With LDA, we obtain for the (100) surface of Mn2Ga5 (space group P4/mbm) (13.0 Å film) a density of states within about 0.2 eV of the Fermi level of 0.479 states/eV per atom, a spin polarisation near the Fermi level of -16.83 % and a largest spin moment on one atom of 2.691 μB.